At the PBEsol on HSE06 geometries level, Si on Al's site next to interstitial N in wurtzite AlN (space group P63mc) (charge -1, spin 1/2, about C1 symmetry, nucleus: Al with 5 N at 1.92 to 2.08 Å, 2.94 Å from the atom with the most spin) (remark: this charge is never the stable one; the isotropic part lacks core polarization) shows a ²⁷Al Fermi contact coupling A_iso of 33.9 MHz and a ²⁷Al anisotropic hyperfine constant b (A∥ = a + 2b) of 1.26 MHz.